Computed values

| crystal | symmetry | functional | formation energy from the elements [eV atom⁻¹] | measured |
|---|---|---|---|---|
| trigonal GaTiF7 | P3_121 | r²SCAN | -3.28 | - |
| orthorhombic AgTaO3 | Pnma | GGA-PBEsol | -2.02 | - |
| rhombohedral Ta3SnC2S2 | R-3m | r²SCAN | -0.79 | - |
| cubic Tl4Ru4O13 | F-43m | r²SCAN | -1.05 | - |
| monoclinic Ir2(SO4)3 | P2_1/c | HSE | -1.07 | - |
| tetragonal SrRuSi | P4/nmm | r²SCAN+rVV10 | -0.63 | - |
| Hf3Ir2CuInSb2 | Imm2 | GGA-PBEsol | -0.64 | - |
| rhombohedral Li2TeO4 | R-3c | r²SCAN | -1.54 | - |
| cubic Bi13O20 | I23 | HSE | -1.06 | - |
| Sc2Ti3CN4 | Cmcm | r²SCAN | -1.83 | - |
| tetragonal MgCdS2 | I-42d | r²SCAN | -1.23 | - |
| MgCu4Sn-type LaMgNi4 | - | r²SCAN | -0.24 | - |
| tetragonal KPtGa6 | P4/mmm | r²SCAN | -0.36 | - |
| rhombohedral Ga2(CO3)3 | R-3c | HSE | -1.50 | - |
| TiNbO4 | Aem2 | r²SCAN | -2.94 | - |
| monoclinic HfO2 | - | r²SCAN | -3.80 | formation enthalpy = -1144.7 kJ/mol, or -3.9547 eV/atom (monoclinic, 298 K) |
| cubic Ag3Zn | Pm-3m | r²SCAN | -0.01 | - |
| cubic AgPt3O4 | Pm-3n | r²SCAN | -0.45 | - |
| triclinic Cs2Mg2PtTiSb2O12 | P-1 | r²SCAN | -2.05 | - |
| rhombohedral Mn11Sb2O14 | R-3m | r²SCAN+U | -1.79 | - |
| TlCu2PSe3 | P213 | r²SCAN+rVV10 | -0.15 | - |
| Na23AuSi12O36 | P1 | HSE | -2.37 | - |
| cubic Pr3Pt3Sb4 | I-43d | r²SCAN | -1.14 | - |
| Hf2Pd2SnSb | P-4m2 | r²SCAN+rVV10 | -0.70 | - |